crystal & symmetry & functional & average Bader volume of Tl [Å3] & average Bader volume of La [Å3] & average Bader volume of Sc [Å3] & average Bader volume of Se [Å3] \\
\hline
Tl3La2ScSe6 & C2/m & r2SCAN+rVV10 & 31.3 & 22.0 & 11.3 & 34.4 \\